{"compound": "orthorhombic Ba2MgP2", "space_group": "Cmc21, No. 36", "system": "holes", "method": "HSE06 + spin-orbit coupling", "(S²σ/τ)_max at T = 300 K subject to abs(S) ≥ 100 μV/K [×10¹⁰ W/(m K² s)]": 4.4}
{"compound": "monoclinic GePtS2Se", "space_group": "C2/m, No. 12", "system": "electrons", "method": "HSE06 + spin-orbit coupling", "(S²σ/τ)_max at T = 300 K subject to abs(S) ≥ 100 μV/K [×10¹⁰ W/(m K² s)]": 2.6, "(S²σ/τ)_max at T = 600 K subject to abs(S) ≥ 100 μV/K [×10¹⁰ W/(m K² s)]": 7.6, "(S²σ/τ)_max at T = 900 K subject to abs(S) ≥ 100 μV/K [×10¹⁰ W/(m K² s)]": 33}